First-principles data

Task: estimate the r²SCAN result for Mn substituting for Sn in fluorite-type PtSn2 in Fm-3m (1 in 16).
Answer: unit-cell edge length a 6.442 Å, average distance from the dopant site to its 4 nearest neighbors 2.785 Å and relative change in volume per atom -1.923 %

Task: estimate the DFT-LDA result for the (010) surface of Cu2HgSiSSe3 in Cm (4.0 Å film).
Answer: electron affinity χ 4.36 eV

Q: What does DFT-LDA give for a neutral Bi vacancy in YCd2BiO6 in R3 (40-atom cell)?
A: The theoretical occupied-unoccupied gap is 0.000 eV.

Q: What does HSE give for the (100) surface of ScRhPtIn in I-4m2 (12.8 Å film)?
A: The density of electronic states g(E) within roughly 0.2 eV on either side of the Fermi level is 0.328 states/eV per atom.

Task: estimate the HSE result for the neutral Vac(O) defect (site 4 of 7) in monoclinic Al2GeSiO7 in Cc (calculated in a cell of 44 atoms).
Answer: theoretical largest gap near EF 5.230 eV and theoretical occupied-unoccupied gap 5.230 eV

Q: What does rev-vdW-DF2 give for the Sb(Si) defect (next to 3 Hf and 6 Pt) in monoclinic Hf3Pt4Si4 in C2/m (substituted fraction x = 1/12)?
A: The density of electronic states g(E) within roughly 0.4 eV on either side of the Fermi level is 0.340 states/eV per atom.

Task: estimate the HSE result for rhombohedral ScMoO2 in R-3m.
Answer: density of electronic states g(E) within roughly 0.2 eV on either side of the Fermi level 0.350 states/eV per atom and average Fermi velocity 6.371 10⁵ m/s

Task: estimate the GGA-PBEsol result for hexagonal Y6AlTe2 in P-62m.
Answer: lowest optical-branch frequency at the BZ center (negative for an imaginary mode) 62.10 cm^-1

Task: estimate the r²SCAN result for the Ag(Na) defect in hexagonal Na2LiAu3 in P63/mmc (substituted fraction x = 1/12).
Answer: density of electronic states g(E) within roughly 0.4 eV on either side of the Fermi level 0.240 states/eV per atom

Task: estimate the r²SCAN result for Cu substituting for Co in Mn2CoGa in F-43m (1 in 8).
Answer: density of electronic states g(E) within roughly 0.4 eV on either side of the Fermi level 0.332 states/eV per atom, spin polarization ratio near the Fermi energy 15.72 %, net μ_spin per cell 66 μ_B and maximum spin magnetic moment on a single atom 3.774 μ_B

Q: What does DFT-LDA give for tetragonal Ag2Cu (110) in P4/nmm (8.0-Å-thick slab)?
A: The theoretical bandgap energy is 0.00 eV.

Task: estimate the r²SCAN result for tetragonal Sr4Zn4Bi3AsF4 in I4mm (remark: doubtful: the gap is so narrow that the bands may be inverted).
Answer: me* 0.17 m_0

Task: estimate the GGA-PBEsol result for tetragonal ScAg8 (110) in I4/mmm (18.3-Å-thick slab).
Answer: theoretical bandgap energy 0.00 eV

Q: What does GGA-PBEsol give for the neutral La(i) defect in rhombohedral La2AsSe in R-3m (calculated in a cell of 28 atoms)?
A: The density of electronic states g(E) within roughly 0.4 eV on either side of the Fermi level is 0.507 states/eV per atom.

Q: What does HSE give for trigonal HgSbP (11-20) in P3m1 (5.8-Å-thick slab)?
A: The theoretical bandgap energy is 1.03 eV.

Q: What does HSE give for the neutral Vac(Ni) defect (10-fold site) in tetragonal Ni5GeAs in P4/mmm (calculated in a cell of 28 atoms)?
A: The density of electronic states g(E) within roughly 0.4 eV on either side of the Fermi level is 0.372 states/eV per atom.